DFT results

Formula  System  Method  Remark  Initial-state Zn 1s core-level binding energy shift relative to the Zn average in the defect-free film [eV]  Initial-state ΔBE(Zn 1s) vs. the same atom without the defect [eV]
amorphous phase of InGaZnO4 (270 K/ps quench)  Zn atom (bonded to 5 O; to 4 O without the defect; 3.71 Å from the defect) at interstitial H (charge +1; as a hydroxyl; nearest metals Ga at 2.5 Å, In at 2.7 Å, Zn at 3.0 Å, In at 3.2 Å and Ga at 3.6 Å)  r2SCAN meta-GGA  not checked against measurements; a learned potential made the glass; without the cell's charged background, about 0.2 eV higher per unit of positive charge; with the core hole its sign may differ  -0.32  -0.12